r2SCAN predicts that Si substituting for Co at the B20 CoSi(001)/O-terminated α-quartz SiO2(0001) coincidence interface (substituting on the most compressed Co site, one antisite atom per 1.54 nm², matched at 8:7 surface cells, rotated by 0°, SiO2 strained by 2.9% and 1.8%) (remark: not checked against measurements; an idealized interface, with no sites tried inside the SiO2; the partner has distorted; the host has moments that may be an artifact; the interface was relaxed in a higher electronic state) has an energy change on moving the solute from a substitutional site in bulk CoSi to the segregation site of -0.58 eV. RPBE predicts that Co substituting for Si at the coincidence interface of B20 CoSi(001) with TiN(001) (one antisite atom per 0.77 nm², matched at 4:9 surface cells, rotated by 0°, TiN strained by -2.4% and -2.4%) (remark: not checked against measurements; an idealized interface, with no sites tried inside the TiN; the interface was relaxed in a higher electronic state) has a lowest segregation energy, referenced to a substitutional site in bulk CoSi (negative values favour segregation) of -1.06 eV.